Crystal; System; Theory; Remark; Core-level Ru 3d5/2 binding energy (from the Fermi level, calibrated to one measured line) [eV]; Core-level Ru 3d5/2 binding-energy shift (relative to the substrate's own line) [eV]
pristine ruthenium (0001) substrate; "surface Ru atom (bonded to H and 9 Ru, and to Ge of the adsorbate; 0.1 Å above the adsorbate-free surface's top heavy atom; one of 3 alike) beside reacted GeH4 (split into GeH (on Ru) and 3 × H (on Ru)), surface concentration Γ = 0.99 nm⁻²"; RPBE ΔSCF on r²SCAN+rVV10 geometries; "its lab check passed, but had no case like this; other products may be lower"; 279.67; -0.33